DFT results

Calculations on Al₄SbPAs₂ (No. 6) with PBE (remark: doubtful) yield a mean electronic relative permittivity of 9.962 and a long-wavelength refractive index (mean over directions) of 3.156. With PBEsol, we obtain for Ga₂AlP₃ (No. 119) a mean electronic relative permittivity of 9.812 and a long-wavelength refractive index (mean over directions) of 3.132. Calculations on ferroelectric LiNbO3 (R3c) with PBE yield a mean electronic relative permittivity of 5.396, a long-wavelength refractive index (mean over directions) of 2.323 and a birefringence (extraordinary less ordinary index) of -0.037. When it is measured, the electronic permittivity is 4.5 (single crystal, at 1060 nm, square of refractive index at 1.06 um), the refractive index is 2.2 (average index) and the size of the birefringence is 0.09 (single crystal, at 589 nm). Calculations on B₂SbAs (No. 115) with LDA (remark: doubtful) yield a mean electronic relative permittivity of 10.93 and a long-wavelength refractive index (mean over directions) of 3.307.